Computed values

DFT (r2SCAN) gives a (11-20) slab of rhombohedral SrCuF6 (R-3m) (terminated by 2 F over SrCuF2) (remark: The work function lies outside the usual range, so it may be wrong) a WF of 9.01 eV.
DFT (r2SCAN) gives a defect pair of indium on the hafnium site and carbon on the oxygen site in baddeleyite-type hafnium oxide (remark: the host may rearrange around C_O–In_Hf(+5)) an ε(5+/3+) − Ev of 1.58 eV.
r2SCAN+rVV10 with HSE06 band edges predicts that F on S's site in Mg4Te3S (Pmn21) (in the growth that favours it most) has a defect formation energy at mid-gap of 1.17 eV.
hybrid DFT (HSE06) gives a (100) slab of spurrite Ca5Si2O8(CO3) (terminated by half a plane of Ca over O, O, C, 2 O, O, Ca, Si, Ca, 2 O, 2 O, Ca, Si, Ca, O, 2 O, C, O, O, 2 Ca and O, from the bulk band edges) a CBM depth below vacuum of -1.44 eV.
r2SCAN with HSE06 band edges predicts that antisite magnesium on the bismuth sublattice in orthorhombic BiMg2O2(PO4) (Pnma) has a free-to-bound emission linewidth at 300 K (electron capture in charge state 0) of 0.67 eV.
DFT (r2SCAN) predicts that a neutral oxygen vacancy in monoclinic Ca2RuO4 (dicalcium ruthenate) (P21/c) (lattice site 4e, (x, y, z) = (0.04, 0.7, 0.82), at the O-rich chemical potential) has a formation energy of the unrelaxed defect of 4.55 eV and a total magnetic moment change ΔM of 0.0 μ_B.
hybrid DFT (HSE06) predicts that arsenic on the tellurium site in orthorhombic Ga2Te5 (digallium pentatelluride) (Cmc21) (4a position with (x, y, z) = (0, 0.24, 0.27)) (remark: further charges may be stable) has an ε(1+/1-) − Ev of 0.15 eV and an Ec − ε(1+/1-) of 1.09 eV.
r2SCAN with HSE06 band edges gives zirconium on the lanthanum site in monoclinic La2Ti2SiO9 (C2/m) (Wyckoff position 4i (0.11, 0, 0.69), at the chemical potential limit that most favours the defect) (remark: further charges may be stable) a defect formation energy at the valence band maximum (q = +1) of -2.72 eV.
DFT (r2SCAN) predicts that monoclinic Sr2P6O17 (P21) has a calculated lowest direct bandgap of 6.30 eV.
DFT (r2SCAN) predicts that a random alloy of Gd0.125Y0.875AlO3 (Pnma) has a mean magnitude of ms(Gd) inside atomic spheres of 6.85 μ_B.
r2SCAN+rVV10 predicts that a (110) slab of tetragonal In3AlSb4 (I-42m) (terminated by Sb over 2 In, from the bulk band edges) has a CBM depth below vacuum of 4.20 eV.
r2SCAN with HSE06 band edges gives an arsenic vacancy in monoclinic Ca3Ge2As4 (P21/c) (lattice site 4e (0.0, 0.56, 0.75), growth environment where the defect forms most readily) (remark: further charges may be stable) a defect formation energy at the valence band maximum (q = +1) of 0.61 eV and a defect formation energy at the valence band maximum (q = 0) of 1.79 eV.
r2SCAN with HSE06 band edges predicts that P on O's site in cubic Y2O3 (Ia-3) (in the growth that favours it most) (remark: further charges may be stable) has a defect formation energy at mid-gap of 2.84 eV.
DFT (r2SCAN) gives a (100) slab of monoclinic Mg5Rh (C2/m) (terminated by Mg over Mg and MgRh) an isotropic part of the surface stress tensor (positive for tension) of 0.4 N/m.
DFT (r2SCAN) predicts that a dilute Mn solute in L12 FePt3 (Pm-3m) (remark: it replaces Fe; with a chemical potential of -0.96 eV for the replaced atom) has a solution enthalpy referenced to the pure solute element of -1.82 eV.
r2SCAN+rVV10 with HSE06 band edges gives a hydrogen interstitial in orthorhombic MgZnSe2 (Pmn21) an ε(1+/1-) − Ev of 1.61 eV and an Ec − ε(1+/1-) of 1.40 eV.
r2SCAN+rVV10 predicts that the (100) surface of CaAuBi (F-43m) (ending in half a plane of Au over CaBi) has a surface energy per unit area of 0.83 J m-2.
r2SCAN with HSE06 band edges predicts that tetragonal Ca3Al2O6 (tricalcium aluminate) (I4/mmm) has a p-type Fermi-level pinning energy relative to the valence band maximum of 0.22 eV and an n-type doping limit below the CBM of 0.64 eV.
DFT (r2SCAN) predicts that the (111) surface of AuBe5-type ZrNi5 (F-43m) (ending in half a plane of Ni over Ni and Zr) has a WF of 4.32 eV.
DFT (r2SCAN) predicts that a neutral nickel vacancy in cubic NiCu7 (Fm-3m) (μ_Ni at the Ni-rich limit) has a defect formation energy of 1.27 eV.
DFT (r2SCAN) gives anduoite (ruthenium diarsenide) an enthalpy of formation of -0.45 eV/atom.
r2SCAN+rVV10 gives PtTi2Te6 (P-31m) an out-of-plane distance between a layer's outermost nuclei of 3.35 Å, a monolayer strain on release from the crystal of -0.4 %, a stacking period per layer in the parent crystal of 6.78 Å and a shortest interatomic distance between layers of 4.07 Å.
PBE0 predicts that phosphorus on the silicon site in tetragonal ZrSiO4 (zirconium silicate) (I41/amd) has a metastable ε(1+/0) − Ev of 6.35 eV and a metastable ε(0/1-) − Ev of 5.65 eV.
DFT (r2SCAN) predicts that a (110) slab of L21 Ni2CuSn (terminated by Ni2CuSn over Ni2CuSn) has a surface energy per unit area of 1.38 J m-2.